ZrSn₂S₃Se₃ (space group P3m1, trigonal), keeping the TiSn₂S₃Se₃ lattice
functional: rev-vdW-DF2
mean NN distance: 2.630 Å
average nearest-neighbor distance at the 6-coordinate Zr site: 2.677 Å

Sr₂FeTaO₆ (space group P4/mmm, tetragonal), under +4.5% shear between [100] and [001]
functional: PBEsol
mean NN distance: 2.086 Å
shortest Ta nearest-neighbour distance: 1.959 Å
longest Ta–neighbour distance in the first coordination sphere: 1.962 Å

FeNi3B2 (space group Fmm2), +3% uniaxial strain along [010], other dimensions held
functional: PBEsol
remark: not the ground state
mean NN distance: 2.124 Å
shortest B nearest-neighbour distance: 2.084 Å
longest B–neighbour distance in the first coordination sphere: 2.172 Å

TiSnS₃Se, 2D sheet, ε_biax = +3% in plane
functional: LDA
mean NN distance: 2.473 Å
vertical height h between the lowest and highest atoms: 2.926 Å
shortest S nearest-neighbour distance: 2.384 Å
longest S–neighbour distance in the first coordination sphere: 2.725 Å